According to PBE0-D3(BJ)//ωB97X-D3(BJ), the gas-phase dissociative ionization e⁻ + AlH2(NHMe) → AlH(NHMe)⁺ + H + 2 e⁻ (remark: not checked against measurements) has a thermochemical threshold at 0 K of 10.28 eV.